Calculated properties

| formula | symmetry | method | ΔE (vs. P2/m phase) [meV/atom] |
|---|---|---|---|
| CaTi$_2$S$_4$ | #12 | PET-OMat-S (machine-learned potential) | 7.99 |